Calculated properties

[HSE06+D3(BJ)] YZnAsS (R3̄m), in the unit cell of YZnPS: theoretical electronic band gap = 1.48 eV
[r2SCAN] ZrNb₄ (R3̄m): mean atomic volume = 18.9 A^3/atom